Computed values

NaPS<sub>2</sub> (C2/c)
functional: PBEsol
mean bond length between the P site and its 2 nearest neighbours: 2.129 angstrom